[rev-vdW-DF2] reaction Ru(C2H5)Cp(CO)2* → Ru(C2H5)Cp(CO)* + CO* on Ru(10-15) precovered with 8.9 O per nm², slab cell with a surface area of 1.69 nm² (remark: the layer has a lower arrangement that the search missed; the barrier may be too high, as the path starts above the reactants' lowest state; the layer rearranges into a higher form than its reference, and a lower one may exist; the search may have missed a lower arrangement of the layer): breaking Ru-C bond distance at the TS = 2.57 Å, rigid-slab imaginary frequency at the first-order saddle point, given as a positive number = 85 cm^-1, net QTAIM charge on the adsorbate in the transition state = 0.10 e, ZPE(TS) − ZPE(reactant state) = -0.01 eV